Simulation summary

- Mo2RhCo (Pmmm), +3.6% uniaxial strain along [001]: r2SCAN maximum first-shell Co–neighbour separation r$_{max}$ 2.774 angstrom, mean lateral strain ε$_{lat}$ -0.841 %